| crystal | system | theory | remark | cross section at the 1st of 3 maxima in the O K-edge NEXAFS spectrum [Mb] | peak absorption cross section at the oxygen K edge (2nd peak out of 3) [Mb] | photoabsorption cross-section σ at the 3rd of 3 O K-edge peaks [Mb] |
|---|---|---|---|---|---|---|
| low-density a-InGaZnO$_4$ model with ρ = 5.24 g·cm⁻³ | O atom (neighbours Ga at 1.83 Å (which has 4 O), In at 2.08 Å (5 O), Zn at 2.18 Å (4 O), In at 2.36 Å (6 O)), quenched, defect-free, sample ID 3, 1 eV broadening applied, energy calibrant: measured ZnO peak | r²SCAN with a full core hole | not checked against measurements; a learned potential made the glass | 0.86 | 0.83 | 0.40 |